{"formula": "C8H16N4S2", "sg": "P-1", "xc": "r2SCAN+rVV10 shifted to the HSE06 gap", "refractive index at long wavelengths": 1.76, "electronic permittivity": 3.11, "refractive index at 589 nm": 1.82, "birefringence at long wavelengths": 0.261, "birefringence at 589 nm": 0.327, "onset of direct absorption at 1 per μm [eV]": 2.70}
{"formula": "YbReO3", "sg": "Pnma, no. 62", "xc": "r2SCAN shifted to the HSE06 gap", "refractive index at long wavelengths": 3.66, "electronic permittivity": 13.4, "refractive index at 589 nm": 1.63, "birefringence at long wavelengths": 0.191, "birefringence at 589 nm": 0.369, "onset of direct absorption at 1 per μm [eV]": 1.21}
{"formula": "TlBiP2S7", "sg": "P21/c, no. 14", "xc": "r2SCAN shifted to the HSE06 gap + SOC", "refractive index at long wavelengths": 2.61, "electronic permittivity": 6.83, "refractive index at 589 nm": 2.89, "birefringence at long wavelengths": 0.094, "birefringence at 589 nm": 0.160, "onset of direct absorption at 1 per μm [eV]": 2.49}
{"formula": "CuMg2Nb2O8", "sg": "C2/c", "xc": "r2SCAN shifted to the HSE06 gap", "refractive index at long wavelengths": 2.01, "electronic permittivity": 4.05, "refractive index at 589 nm": 2.05, "birefringence at long wavelengths": 0.100, "birefringence at 589 nm": 0.109, "Abbe number": 33}